{"compound": "a-SiO2 with an OH site density of 4.1 sites/nm²", "system": "HfCl4 adsorbed on a full inhibitor layer of bis(dimethylamino)dimethylsilane (bound by SiMe2(NMe2)2 + H* → SiC4H12N* + C2H7N; 2.1 per nm²), 1.45 nm² periodic slab model", "method": "r2SCAN+rVV10", "remark": "one patch of a glass that a learned potential made; the slab has a lower form", "minimum Cl(molecule)–H(surface) distance [Å]": 2.38, "shortest Hf–N distance between the molecule and an inhibitor (Hf in the molecule, N in the inhibitor) [Å]": 2.51, "minimum Hf(molecule)–O(surface) distance [Å]": 2.29, "height of the precursor's Hf relative to the undisturbed layer's topmost non-H atom [Å]": -0.4, "total Bader charge of the adsorbed molecule [e]": -0.09}